DFT results

[r2SCAN+rVV10] a free-standing (112) film of 8 cation layers cut from tetragonal (P42/nmc) Hf0.5Zr0.5O2, indexed on a 3.6 × 3.6 × 5.2 Å cell, Hf and Zr in alternate planes, with 2 H2O taken up on each face per 37 Å² cell (remark: this method missed its lab check; it may have no barrier to the lower form; only metastable): specific surface energy (mean of both faces, relative to the crystal and free H2O at 0 K) = 0.3 J/m2